First-principles data

| Formula | Space group | Theory | Remark | Relative total energy (P6/mmm phase taken as zero) [meV atom⁻¹] |
|---|---|---|---|---|
| WS₃ | P4/ncc | DFT-r2SCAN | doubtful: it includes the strain energy of another functional's geometry | -315.8 |